Calculated properties

r2SCAN+rVV10 on rev-vdW-DF2 geometries gives an ordered monolayer of the thiol C11H22S (R-SH → RS* + ½ H2, R = undec-10-enyl) on bare Mo(110) (remark: this kind of calculation missed its lab check) a grafting density giving the lowest per-molecule energy (of 3.58, 4.09 and 4.77) of 4.09 molecules/nm².
r2SCAN+rVV10 predicts that antipolar orthorhombic (Pbca) Hf0.5Zr0.5O2 with Ga on 12.5% of the cation sites and compensating vacancies on 3.12% of the O sites (stress-free, one quasi-random Hf14Zr14Ga4O62 cell) has a volume per cation of 32.76 Å^3.
r²SCAN gives MoSi2 (I4/mmm) (C11b structure, in shear on (001) along [100], other stresses relaxed) a strain normal to the shear plane at 1.4% shear strain of 0.0 %, a strain normal to the shear plane at 3.5% shear strain of 0.0 %, a strain normal to the shear plane at 7% shear strain of 0.1 %, a strain normal to the shear plane at 10.5% shear strain of 0.4 %, a strain normal to the shear plane at 14% shear strain of 0.8 % and a strain normal to the shear plane at 17.5% shear strain of 1.3 %.
transition-state theory on rev-vdW-DF2//r2SCAN+rVV10 gives Si2H6 adsorbed on methylated amorphous SiO2 (a model of SiOCH), with 2.8 Si-CH3 and 1.4 OH per nm² (1.45 nm² cell) (remark: not checked against measurements; one patch of a glass that a learned potential made; the slab may have a lower form) an activation energy for molecular desorption from the Arrhenius equation at 250 °C of 0.31 eV, a common logarithm of k_des in s⁻¹ for the molecularly adsorbed species leaving intact at 150 °C of 11.5, a common logarithm of k_des in s⁻¹ for the molecularly adsorbed species leaving intact at 250 °C of 12.2, a common logarithm of k_des in s⁻¹ for the molecularly adsorbed species leaving intact at 350 °C of 12.7 and a common logarithm of k_des in s⁻¹ for the molecularly adsorbed species leaving intact at 450 °C of 13.0.
HSE06 (partly with r2SCAN force constants) + T-matrix and Boltzmann transport predicts that Li on Zn's site in wurtzite ZnO (P63mc) (charge -1, no free-carrier scattering, 1e20 defects/cm³, averaged over directions) (remark: the same calculation in r2SCAN missed its lab check on dopants that give free carriers) has a κL (300 K, defect mass perturbation only) of 47.9 W m⁻¹ K⁻¹.
PBEsol on r2SCAN+rVV10 geometries predicts that the 180° domain wall on (010) in polar orthorhombic (Pca21) Hf0.944Si0.056O2 (with the tetragonal pattern kept and the polar layers in register, one random arrangement of 216 sites) (remark: not checked against measurements; the walls aren't all flat; a lower form on the path isn't counted) has an areal energy density of the domain wall of 153 mJ/m² and a mean barrier for the wall to move one step, held flat (with oxygen staying in its cation tetrahedron) of 69 mJ/m².
PBEsol predicts that a single W adatom on bare AlN(10-10) (remark: the same calculation in r2SCAN+rVV10 missed its lab check on metal adatoms) has an adatom adsorption energy E_ads (gas-phase atom as zero, negative if bound) of -3.961 eV.
r²SCAN predicts that Cl at the coincidence interface of Rh(111) with Ti(0001) (substituting for Rh 0.5 Å from the interface plane, one solute atom per 1.00 nm², matched at 16:13 surface cells, rotated by 13.9°, Ti strained by 1.6% and 1.6%) (remark: not checked against measurements; an idealized interface, with no sites tried inside the Ti; a lower, rearranged form isn't counted) has a segregation energy from substitutional solution in bulk rhodium (negative when the solute is bound) of -0.82 eV.
rev-vdW-DF2//r2SCAN+rVV10 gives the enol tautomer of acetylacetone on pristine Cu₂O(111) (0.81 intact molecules per nm²) an adsorbate binding energy Eb (more negative = stronger binding) of -1.25 eV.
HSE06 predicts that zirconium on the silicon site (ZrSi) in beta-silicon nitride (spin state with total moment 1 μB for defect charge -1 and 0 μB for defect charge -2) has a double acceptor level (1−/2−) above Ev of 5.12 eV and a double acceptor level (1−/2−) below Ec of 0.64 eV.
r2SCAN+rVV10 gives a free-standing rock-salt (Fm-3m) MgO(110) slab with 10 cation layers (2×2 cell, with 1 × (O replaced by 2 Cl) on each face per 50 Å² cell) (remark: the same calculation in HSE06 missed its lab check; the k-mesh can miss a band edge) an ionization energy (IE) from the bulk VBM to the mean vacuum level of the two faces of 7.08 eV.
PBE0-D3(BJ) on r2SCAN+rVV10 geometries gives the reaction Si-O + H2O → Si-OH + H-O of one molecule with one Si-O bond in amorphous CaMgSi2O6 (lowest found in a search over such bonds) (remark: barely checked against measurements; a learned potential made the glass; probably about 0.2 eV too low, to judge by coupled cluster on molecules; the search is unsure in glasses with a metal) an energy of the transition state with respect to the separated reactants (free molecule and glass) of -0.13 eV.
r²SCAN gives HfO₂ in the polar orthorhombic Pca2_1 structure doped with Si at 3.12% of cation sites and containing uncompensated O vacancies at 1.56% of O sites (mechanically free, single Hf₃₁SiO₆₃ SQS, monodomain, long axis as 1, polarization as 3, sign of P taken from the fluorite reference) (remark: not checked against measurements) a stiffness tensor element c44 of 91 GPa, a stiffness tensor element c55 of 83 GPa and a stiffness tensor element c66 of 119 GPa.
optB88-vdW//rev-vdW-DF2 predicts that CC(O)O adsorbed on Rh(211) (remark: the same calculation in rev-vdW-DF2 missed its lab check) has a formation energy (gas-phase references: CH₄, H₂O, H₂) of 2.56 eV.
HSE06 gives wurtzite AlN with 16.7% B and 16.7% Y on the cation sublattice (fully relaxed, single Al₃₂B₈Y₈N₄₈ SQS, single domain) (remark: not checked against measurements) a stiffness tensor element c11 of 253 GPa, a stiffness tensor element c12 of 110 GPa, a stiffness tensor element c13 of 112 GPa, a stiffness tensor element c33 of 283 GPa and a stiffness tensor element c44 of 99 GPa.
HSE06 on r2SCAN geometries gives the recoil ejection of SiH from the surface of H-terminated Si(100)-(2×1) (one H per dimer atom) (kick 25° from the outward normal at a random open azimuth to the group SiH as a whole, which has 3 Si-Si bonds to the surface and whose Si lies 1.39 Å below the highest atom, 1.18 nm² cell at 0 K) (remark: the same calculation in r2SCAN missed its lab check on differences between elements' cohesive energies) an energy required to fully detach neutral SiH without re-optimisation of either fragment of 7.18 eV.
a mean-field microkinetic model on r2SCAN+rVV10//rev-vdW-DF2 (worse than guessing on published processes) predicts that thermal atomic layer deposition of ruthenium on Ru(0001) with (ethylbenzene)(1,3-butadiene)ruthenium (EBBDRu) followed by O₂ and then H₂ (doses: 10 Pa for 2 s then 100 Pa for 10 s then 100 Pa for 10 s, with 5 s purges, PhEt: ethylbenzene) (remark: this model missed its lab check; the precursor already loosens a ligand as it lands; the model has no sink for the precursor's carbon, so any that stays limits growth; no growth of Ru, with solid RuO2 favoured; that may be false, as this functional puts deposition too far uphill) has a net Ru deposition per ALD cycle at 100 °C of 0.00 atoms/nm².
r²SCAN predicts that an oxygen-site vacancy (VO) in quartz-type germania (defect charge of +2) (remark: such values missed their lab check) has an initial-state chemical shift of the oxygen 1s binding energy, referenced to the perfect lattice, for the atom with the higher value of 2 distinct kinds lying 3.1 Å from the centre of the defect of 1.26 eV, an initial-state O 1s BE shift vs. pristine bulk (one atom, 3.2 Å from defect center) of 1.29 eV, an initial-state O 1s BE shift vs. pristine bulk (one atom, 3.5 Å from defect center) of 0.81 eV, an initial-state O 1s BE shift vs. pristine bulk (one atom, 3.7 Å from defect center) of 0.89 eV, an initial-state Ge 2p BE shift vs. pristine bulk (one atom, 3.9 Å from defect center) of 1.56 eV and an initial-state Ge 2p BE shift vs. pristine bulk (one atom, 4.3 Å from defect center) of 1.02 eV.
r2SCAN+rVV10 gives a surface O atom (bonded to Mo of the adsorbate; 3.0 Å above the adsorbate-free surface's top heavy atom) beside reacted MoF6 (split into F5MoO (with O from the slab, on Ti) and F (on Ti)) on OH-terminated anatase TiO₂(001) (4.7 terminal OH nm⁻²) (θ = 0.78 nm⁻²) (remark: the real surface's full reconstruction is left out; other products may be lower) a bond length between surface O and adsorbate Mo of 1.65 Å.
r2SCAN+rVV10//rev-vdW-DF2 predicts that the reaction Co(tmeda)Cl2* + AlH3* → Co(tmeda)Cl* + AlH3Cl* on Al/Co-terminated CoAl(110) (tmeda: tetramethylethylenediamine) (remark: this method puts whole depositions too far uphill; the energy of spin polarization is rev-vdW-DF2's; the slab's lower magnetic state isn't used) has a reaction energy with each species adsorbed separately of -0.82 eV.
ωB97M-V//ωB97X-D3(BJ) predicts that the gas-phase dissociation SnOCl2 → SnCl2 + O (remark: not checked against measurements) has a 0 K bond dissociation energy of 2.18 eV.
r2SCAN with half a core hole gives an O atom (neighbours Ga at 1.89 Å (which has 4 O), Zn at 1.98 Å (4 O), Zn at 2.01 Å (4 O), Zn at 2.03 Å (5 O)) in non-crystalline In–Ga–Zn oxide with [In]:[Ga]:[Zn] = 4:2:3 (defect-free, melt-quenched sample 2, broadened by 1 eV, energy scale aligned to the experimental peak of ZnO) (remark: such values missed their lab check; a learned potential made the glass) an O K-edge onset energy (σ = 0.25 Mb) of 532.49 eV, an E_centroid (O K-edge XAS, 528–548 eV) of 538.95 eV, a X-ray absorption peak energy Ep (O K edge, 1st of 3 peaks) of 538.2 eV, an energy of the 2nd of 3 peaks in the O K-edge XANES of 541.4 eV and an energy of the 3rd of 3 peaks in the O K-edge XAS spectrum of 546.2 eV.
r2SCAN+rVV10 on rev-vdW-DF2 geometries gives an ordered monolayer of the alcohol C18H38O (R-OH → RO* + H*, R = octadecyl, H* on a surface anion) on bare monoclinic ZrO2(-111) (2.25 molecules per nm², 1 per cell) (remark: this kind of calculation missed its lab check; such changes were mostly too negative) a coating-induced work function change Δφ from the vacuum level shift under flat-band conditions of -0.49 eV.
ωB97M-V/SMD//B3LYP-D4 predicts that the second transition state in the aqueous cleavage of the Si-O bond of Si(OH)3-OH by HF with H3O⁺ (3 further explicit waters, etchant at 1 mol/L, its parts already together, associative path; at this point: Si-O breaks) has a Si-O WBO (bond to leaving group) of 0.23, an IAO atomic charge at the Si centre of 1.96 e and a leaving O atom charge (IAO) of -0.73 e.
HSE06-D3(BJ)//r2SCAN+rVV10 gives the reaction Ga(tfac)* + Htfac(g) → Ga(tfac)2* + H* (on O) (tfac = trifluoroacetylacetonate) at a top Ga atom (originally bonded to 3 O) on pristine β-Ga₂O₃(010) (simulation cell with a 1.37 nm² cross-section parallel to the surface) (remark: not checked against measurements; crowded by its periodic images; the surface is metastable, as it has a lower form) a ΔE of ligand uptake of -2.70 eV.
r2SCAN+rVV10 with PBEsol's Born charges and ε∞ predicts that perovskite-phase SrTiO₃ ((001) film clamped to the lattice of SrNbO3, space group Ima2, pseudocubic axes a ≤ b, single domain at 0 K and fixed strain) (remark: this method missed its lab check; the cell is polar, so this may be a frozen ferroelectric's response; omits the quantum motion that keeps real SrTiO3 non-polar) has a mean static relative permittivity of 49.8, a zero-frequency dielectric constant for E ⊥ film plane of 61.4, a static k-value in the a direction of 44.0, a total (electronic + ionic) dielectric constant along b of 44.0 and a total (ionic + electronic) dielectric constant in the c direction of 61.4.
ωB97X-D3(BJ) predicts that the gas-phase ligand exchange SiCl(CH3)3 + Al(CH3)3 → Si(CH3)4 + Al(CH3)2Cl has a ΔSr(T = 298 K, P = 1 bar) of -11.4 J/(mol K) and a ZPE contribution to the enthalpy of reaction of 4.0 kJ/mol.
LDA gives wurtzite AlN with 8.33% Ca and 8.33% Hf on the cation sublattice ((0001) film, εxx = εyy = -3%, single SQS cell (Al₄₀Ca₄Hf₄N₄₈)) (remark: not checked against measurements) an open-circuit longitudinal sound velocity along the c axis of 9.28 km/s.
ωB97M-V//ωB97X-D3(BJ) predicts that the gas-phase ion-pair formation e⁻ + GeMe3(CH2Ph) → GeMe2(CH2Ph)⁺ + CH3⁻ + e⁻ (remark: not checked against measurements) has a thermochemical threshold at 0 K of 9.32 eV.
HSE06 gives the nitrogen–silicon complex (NO–SiGa) in IGZO (P2/m, No. 10) (cations ordered, energetically most favourable configuration at each charge) (remark: the supercell may bias an open shell's anisotropy; not checked against measurements) a CTL (+1/0) referenced to the valence band edge, cell volume changed hydrostatically by -1.5% of 1.497 eV, a CTL (+1/0) referenced to the valence band edge, cell volume changed hydrostatically by +1.5% of 1.582 eV, a CTL (+1/0) referenced to the valence band edge, -2% in-plane biaxial strain on (001) of 1.634 eV, a CTL (+1/0) referenced to the valence band edge, +2% in-plane biaxial strain on (001) of 1.422 eV, a defect level E(+1/0) − Ev, uniaxially stressed along [100] to -1% strain of 1.556 eV and a defect level E(+1/0) − Ev, uniaxially stressed along [100] to +1% strain of 1.517 eV.
ωB97M-V//ωB97X-D3(BJ) gives gaseous RhOBr (name: bromooxorhodium) (remark: spin-contaminated) a contribution of bromine 4p atomic orbitals to the molecular orbital that loses an electron on vertical ionization of 72 %, a contribution of rhodium 4d atomic orbitals to the molecular orbital that loses an electron on vertical ionization of 24 %, a contribution of oxygen 2p atomic orbitals to the molecular orbital that loses an electron on vertical ionization of 4 % and an RMS radius of the vertically ionized orbital of 1.7 Å.
r2SCAN+rVV10 predicts that a free-standing (111) film of 5 cation layers cut from polar orthorhombic (Pca21) HfO2 (polar axis c, at +3% biaxial strain, with 1 × (OH⁻ added on the positive face and H⁺ added on the negative face) per 48 Å² cell) (remark: not checked against measurements) has a surface energy σ (mean of both faces, relative to the equally strained crystal and free H2O at 0 K) of 1.41 J/m2, an energy relative to the bulk monoclinic (P21/c) phase without strain and free H2O at 0 K of 532.3 meV per cation, an energy of the equally strained parent crystal relative to the unstrained bulk monoclinic (P21/c) phase of 112.7 meV per cation and a reaction energy relative to the bare film per pair of charges added to the surfaces, with uptake of H₂O (negative if favorable) of -2.216 eV.